When a surface Hf atom (bonded to 6 O, and to Cl of the adsorbate; 1.3 Å below the adsorbate-free surface's top heavy atom; one of 3 alike) beside the adsorbed product of the step SiCl4 → SiCl3* + Cl* on bare monoclinic HfO2(-111) (coverage 0.76 per nm²) is calculated with r2SCAN on r2SCAN+rVV10 geometries (remark: the product may have lower forms), the ground-state Bader charge of Hf is 2.62 e, the q_Bader(Hf) with the core hole (hole charge included) is 2.74 e and the spread of the Hf 4f7/2 initial-state shifts across like atoms (highest minus lowest) is 0.41 eV.